Simulation summary

We ran LAK on r²SCAN geometries on a Ga atom (neighbours O at 1.83, 1.84, 1.85 and 1.91 Å; H at 1.94 Å; nearest metal Zn at 2.90 Å; 1.94 Å from the defect) at interstitial H (charge 0; as H on metal; nearest metals Zn at 1.9 Å, Ga at 1.9 Å, Ga at 2.2 Å, Ga at 2.9 Å and Zn at 2.9 Å) in amorphous Ga-Zn oxide (Ga:Zn = 5:1) (remark: a learned potential made the glass; this form is never the stable one in HSE06) and found that its net s spin on the atom (in its PAW sphere) is -0.004 electrons, its net p spin on the atom (in its PAW sphere) is 0.000 electrons and its net d spin on the atom (in its PAW sphere) is 0.013 electrons.
When an In atom (neighbours O at 2.13, 2.14, 2.15, 2.17, 2.23 and 2.51 Å; nearest metal Zn at 2.99 Å; 3.74 Å from the defect) at an O vacancy (charge +1; the missing O was bonded to 2 In, 1 Ga and 1 Zn; nearest metals Ga at 1.9 Å, Zn at 2.0 Å, In at 2.2 Å, In at 2.3 Å and Ga at 3.7 Å) in non-crystalline InGaZnO<sub>4</sub> formed by cooling at 270 kelvin per picosecond is calculated with r²SCAN (remark: a learned potential made the glass; it may ionize in a larger cell; this form is never the stable one in HSE06), the net s spin on the atom (in its PAW sphere) is 0.007 electrons, the net p spin on the atom (in its PAW sphere) is 0.002 electrons and the net d spin on the atom (in its PAW sphere) is 0.000 electrons.
We ran HSE06 on r²SCAN geometries on an O atom (neighbours Ga at 1.77 Å (which has 4 O), Ga at 1.78 Å (3 O); 3.28 Å from the defect) at an O vacancy (charge +1; the missing O was bonded to 4 Ga; nearest metals Ga at 1.7 Å, Ga at 2.1 Å, Ga at 2.2 Å, Ga at 2.3 Å and Ga at 3.3 Å) in amorphous Ga2O3 (remark: a learned potential made the glass; this form is never the stable one in HSE06) and found that its net s spin on the atom (in its PAW sphere) is 0.003 electrons and its net p spin on the atom (in its PAW sphere) is 0.046 electrons.
When an In atom (neighbours O at 2.05, 2.12, 2.18, 2.21, 2.30 and 2.55 Å; nearest metal Ga at 3.15 Å; 5.31 Å from the defect) at an O vacancy holding one H (charge 0; as H on metal; the missing O was bonded to 1 In and 3 Ga; nearest metals Ga at 2.1 Å, In at 2.1 Å, Ga at 2.3 Å, Ga at 2.4 Å and Ga at 3.3 Å) in non-crystalline In-Ga oxide of metal composition In:Ga = 1:2 is calculated with r²SCAN (remark: a learned potential made the glass; this form is never the stable one in HSE06), the net s spin on the atom (in its PAW sphere) is 0.001 electrons, the net p spin on the atom (in its PAW sphere) is 0.001 electrons and the net d spin on the atom (in its PAW sphere) is 0.000 electrons.
We ran r²SCAN on an O atom (neighbours Ga at 1.83 Å (which has 4 O), Ga at 1.89 Å (3 O), Ga at 1.91 Å (5 O); 2.71 Å from the defect) at an O vacancy holding one H (charge 0; as H on metal; the missing O was bonded to 3 Ga; nearest metals Ga at 1.7 Å, Ga at 2.0 Å, Ga at 2.1 Å, Ga at 3.4 Å and Ga at 3.6 Å) in In-Ga-Zn oxide (amorphous, 1:3:2 metal atomic ratio) (remark: a learned potential made the glass; this form is never the stable one in HSE06) and found that its net s spin on the atom (in its PAW sphere) is 0.004 electrons and its net p spin on the atom (in its PAW sphere) is 0.035 electrons.
When an O atom (neighbours Ga at 1.83 Å (which has 4 O), Zn at 1.93 Å (4 O), Zn at 2.00 Å (4 O); 2.56 Å from the defect) at interstitial H (charge 0; as H on metal; nearest metals Zn at 1.9 Å, Zn at 1.9 Å, Zn at 2.8 Å, Ga at 2.9 Å and Ga at 3.4 Å) in amorphous Ga-Zn oxide (Ga:Zn = 1:2) is calculated with r²SCAN (remark: a learned potential made the glass; the structure isn't a minimum in HSE06; this form is never the stable one in HSE06), the net s spin on the atom (in its PAW sphere) is 0.001 electrons and the net p spin on the atom (in its PAW sphere) is 0.043 electrons.
We ran HSE06 on r²SCAN geometries on an H atom (neighbours Zn at 1.66 Å (which has 3 O), In at 2.18 Å (5 O); nearest O at 2.35 and 2.47 Å) with the most spin in its sphere at interstitial H (charge 0; as H on metal; nearest metals Zn at 1.7 Å, In at 2.2 Å, Zn at 2.3 Å, Zn at 2.7 Å and In at 3.2 Å) in amorphous In-Zn oxide (In:Zn = 1:2) (remark: a learned potential made the glass; the structure isn't a minimum in HSE06; this form is never the stable one in HSE06) and found that its net s spin on the atom (in its PAW sphere) is 0.239 electrons.
When an In atom (neighbours O at 2.06, 2.07, 2.12, 2.12 and 2.40 Å; nearest metal Ga at 3.17 Å; 3.98 Å from the defect) at an O vacancy holding one H (charge 0; as H on metal; the missing O was bonded to 3 In and 1 Ga; nearest metals Ga at 1.6 Å, In at 2.3 Å, In at 2.5 Å, In at 3.6 Å and Ga at 3.8 Å) in In-Ga-Zn oxide (amorphous, 3:1:1 metal atomic ratio) is calculated with LAK on r²SCAN geometries (remark: a learned potential made the glass; it may ionize in a larger cell; this form is never the stable one in HSE06), the net s spin on the atom (in its PAW sphere) is 0.004 electrons, the net p spin on the atom (in its PAW sphere) is 0.002 electrons and the net d spin on the atom (in its PAW sphere) is 0.000 electrons.
When an O atom (neighbours Zn at 1.91 Å (which has 3 O), Zn at 1.95 Å (4 O), Zn at 1.98 Å (4 O), Zn at 2.02 Å (4 O); H at 2.30 Å; 2.3 Å from the defect) at interstitial H (charge 0; as H on metal; nearest metals Zn at 1.8 Å, Zn at 1.8 Å, Ga at 2.4 Å, Ga at 2.7 Å and Zn at 3.0 Å) in In-Ga-Zn oxide (amorphous, 1:3:6 metal atomic ratio) is calculated with LAK on r²SCAN geometries (remark: a learned potential made the glass; the structure isn't a minimum in HSE06; this form is never the stable one in HSE06), the net s spin on the atom (in its PAW sphere) is 0.005 electrons and the net p spin on the atom (in its PAW sphere) is 0.154 electrons.
We ran r²SCAN on a Ga atom (neighbours O at 1.84, 1.84 and 1.88 Å; nearest metal Zn at 2.80 Å; 4.36 Å from the defect) with the most spin in its sphere at an O vacancy holding one H (charge 0; as H on metal; the missing O was bonded to 1 Ga and 3 Zn; nearest metals Zn at 1.7 Å, Zn at 2.0 Å, Ga at 2.2 Å, Zn at 2.3 Å and Ga at 3.3 Å) in non-crystalline Ga-Zn oxide of metal composition Ga:Zn = 1:1 (remark: a learned potential made the glass; this form is never the stable one in HSE06) and found that its net s spin on the atom (in its PAW sphere) is 0.106 electrons, its net p spin on the atom (in its PAW sphere) is 0.119 electrons and its net d spin on the atom (in its PAW sphere) is 0.005 electrons.
When a Zn atom (neighbours O at 1.96, 1.99, 2.08 and 2.17 Å; H at 1.68 Å; nearest metal In at 2.96 Å; 1.68 Å from the defect) at interstitial H (charge 0; as H on metal; nearest metals Zn at 1.7 Å, Zn at 2.0 Å, Zn at 2.5 Å, In at 2.6 Å and Zn at 3.0 Å) in In-Ga-Zn oxide (amorphous, 5:1:6 metal atomic ratio) is calculated with LAK on r²SCAN geometries (remark: a learned potential made the glass; the structure isn't a minimum in HSE06; this form is never the stable one in HSE06), the net s spin on the atom (in its PAW sphere) is -0.009 electrons, the net p spin on the atom (in its PAW sphere) is -0.004 electrons and the net d spin on the atom (in its PAW sphere) is 0.083 electrons.
When an O atom (neighbours Ga at 1.85 Å (which has 3 O), In at 2.16 Å (4 O), In at 2.22 Å (5 O); 3.43 Å from the defect) at an O vacancy (charge +1; the missing O was bonded to 2 Ga and 1 Zn; nearest metals Zn at 1.8 Å, Ga at 1.8 Å, Ga at 2.9 Å, Ga at 3.2 Å and Ga at 3.2 Å) in In-Ga-Zn oxide (amorphous, 1:2:1 metal atomic ratio) is calculated with LAK on r²SCAN geometries (remark: a learned potential made the glass; this form is never the stable one in HSE06), the net s spin on the atom (in its PAW sphere) is 0.004 electrons and the net p spin on the atom (in its PAW sphere) is 0.057 electrons.
When an O atom (neighbours Zn at 1.95 Å (which has 3 O), Zn at 1.98 Å (3 O), In at 2.18 Å (6 O), In at 2.23 Å (5 O); 2.84 Å from the defect) at an O vacancy (charge +1; the missing O was bonded to 1 In, 1 Ga and 2 Zn; nearest metals Zn at 1.9 Å, Zn at 1.9 Å, In at 2.2 Å, Ga at 2.9 Å and Ga at 3.6 Å) in In-Ga-Zn oxide (amorphous, 1:1:2 metal atomic ratio) is calculated with r²SCAN (remark: a learned potential made the glass; it may ionize in a larger cell; this form is never the stable one in HSE06), the net s spin on the atom (in its PAW sphere) is 0.007 electrons and the net p spin on the atom (in its PAW sphere) is 0.049 electrons.
When an O atom (neighbours In at 2.02 Å (which has 4 O), Zn at 2.03 Å (4 O), Zn at 2.03 Å (4 O), Zn at 2.35 Å (4 O); 2.79 Å from the defect) at an O vacancy (charge +1; the missing O was bonded to 1 In and 3 Zn; nearest metals Zn at 1.9 Å, Zn at 1.9 Å, Zn at 2.5 Å, In at 2.6 Å and In at 3.3 Å) in amorphous In-Zn oxide (In:Zn = 1:3) is calculated with HSE06 on r²SCAN geometries (remark: a learned potential made the glass; it may ionize in a larger cell; this form is never the stable one in HSE06), the net s spin on the atom (in its PAW sphere) is 0.008 electrons and the net p spin on the atom (in its PAW sphere) is 0.035 electrons.
We ran HSE06 on r²SCAN geometries on an O atom (neighbours Zn at 1.92 Å (which has 4 O), Zn at 2.07 Å (5 O), In at 2.15 Å (5 O), In at 2.24 Å (6 O); 2.36 Å from the defect) with the most spin in its sphere at interstitial H (charge 0; as H on metal; nearest metals Zn at 1.7 Å, In at 1.9 Å, In at 2.8 Å, Zn at 2.9 Å and Zn at 3.0 Å) in In-Ga-Zn oxide (amorphous, 3:1:2 metal atomic ratio) (remark: a learned potential made the glass; the structure isn't a minimum in HSE06; this form is never the stable one in HSE06) and found that its net s spin on the atom (in its PAW sphere) is 0.004 electrons and its net p spin on the atom (in its PAW sphere) is 0.190 electrons.
We ran LAK on r²SCAN geometries on an H atom (neighbours Zn at 1.78 Å (which has 4 O), Zn at 1.79 Å (3 O); nearest O at 2.38 and 2.42 Å) with the most spin in its sphere at interstitial H (charge 0; as H on metal; nearest metals Zn at 1.8 Å, Zn at 1.8 Å, Ga at 3.1 Å, In at 3.1 Å and Zn at 3.2 Å) in In-Ga-Zn oxide (amorphous, 1:1:4 metal atomic ratio) (remark: a learned potential made the glass; the structure isn't a minimum in HSE06; this form is never the stable one in HSE06) and found that its net s spin on the atom (in its PAW sphere) is 0.176 electrons.
When a Ga atom (neighbours O at 1.85, 1.90, 1.91, 1.98 and 2.13 Å; nearest metal Ga at 2.91 Å; 5.05 Å from the defect) at an O vacancy holding one H (charge 0; as H on metal; the missing O was bonded to 1 In and 3 Ga; nearest metals Ga at 1.9 Å, Ga at 2.1 Å, In at 2.3 Å, Ga at 2.3 Å and In at 3.5 Å) in amorphous In-Ga oxide (In:Ga = 1:5) is calculated with HSE06 on r²SCAN geometries (remark: a learned potential made the glass; it may ionize in a larger cell; this form is never the stable one in HSE06), the net s spin on the atom (in its PAW sphere) is 0.006 electrons, the net p spin on the atom (in its PAW sphere) is 0.006 electrons and the net d spin on the atom (in its PAW sphere) is 0.001 electrons.
When a Ga atom (neighbours O at 1.85, 1.89 and 1.89 Å; nearest metal Ga at 2.96 Å; 1.71 Å from the defect) with the most spin in its sphere at an O vacancy (charge +1; the missing O was bonded to 1 In and 2 Ga; nearest metals Ga at 1.7 Å, In at 2.2 Å, Ga at 2.7 Å, In at 3.4 Å and Ga at 3.4 Å) in In-Ga-Zn oxide (amorphous, 1:4:1 metal atomic ratio) is calculated with r²SCAN (remark: a learned potential made the glass; this form is never the stable one in HSE06), the net s spin on the atom (in its PAW sphere) is 0.122 electrons, the net p spin on the atom (in its PAW sphere) is 0.092 electrons and the net d spin on the atom (in its PAW sphere) is 0.009 electrons.
When an O atom (neighbours In at 2.11 Å (which has 4 O), In at 2.18 Å (6 O), In at 2.24 Å (6 O), In at 2.49 Å (7 O); 3.71 Å from the defect) at an O vacancy (charge +1; the missing O was bonded to 4 In; nearest metals In at 2.2 Å, In at 2.3 Å, In at 2.4 Å and In at 2.7 Å) in In-Ga-Zn oxide (amorphous, 10:1:1 metal atomic ratio) is calculated with HSE06 on r²SCAN geometries (remark: a learned potential made the glass; it may ionize in a larger cell; this form is never the stable one in HSE06), the net s spin on the atom (in its PAW sphere) is 0.003 electrons and the net p spin on the atom (in its PAW sphere) is 0.033 electrons.
When an In atom (neighbours O at 2.08, 2.11, 2.16, 2.18 and 2.23 Å; nearest metal In at 3.30 Å; 2.34 Å from the defect) at an O vacancy (charge +1; the missing O was bonded to 4 In; nearest metals In at 2.2 Å, In at 2.3 Å, In at 2.4 Å, In at 2.5 Å and In at 3.2 Å) in In-Ga-Zn oxide (amorphous, 4:2:3 metal atomic ratio) is calculated with LAK on r²SCAN geometries (remark: a learned potential made the glass; it may ionize in a larger cell; this form is never the stable one in HSE06), the net s spin on the atom (in its PAW sphere) is 0.014 electrons, the net p spin on the atom (in its PAW sphere) is 0.006 electrons and the net d spin on the atom (in its PAW sphere) is 0.004 electrons.
When an In atom (neighbours O at 2.01, 2.12, 2.16, 2.16 and 2.21 Å; nearest metal In at 3.08 Å; 3.91 Å from the defect) at an O vacancy (charge +1; the missing O was bonded to 3 In and 1 Zn; nearest metals In at 2.2 Å, In at 2.3 Å, Zn at 2.6 Å, In at 2.6 Å and Ga at 3.3 Å) in In-Ga-Zn oxide (amorphous, 4:1:1 metal atomic ratio) is calculated with r²SCAN (remark: a learned potential made the glass; it may ionize in a larger cell; this form is never the stable one in HSE06), the net s spin on the atom (in its PAW sphere) is 0.007 electrons, the net p spin on the atom (in its PAW sphere) is 0.001 electrons and the net d spin on the atom (in its PAW sphere) is 0.001 electrons.
We ran r²SCAN on an In atom (neighbours O at 2.10, 2.15, 2.16, 2.24, 2.25 and 2.61 Å; nearest metal Zn at 3.07 Å; 4.89 Å from the defect) at an O vacancy (charge +1; the missing O was bonded to 1 In and 2 Zn; nearest metals In at 1.4 Å, Zn at 2.5 Å, Zn at 2.8 Å, In at 3.0 Å and Zn at 3.2 Å) in amorphous In-Ga-Zn oxide (In:Ga:Zn = 2:1:3) (remark: a learned potential made the glass; this form is never the stable one in HSE06) and found that its net s spin on the atom (in its PAW sphere) is 0.002 electrons, its net p spin on the atom (in its PAW sphere) is 0.001 electrons and its net d spin on the atom (in its PAW sphere) is 0.000 electrons.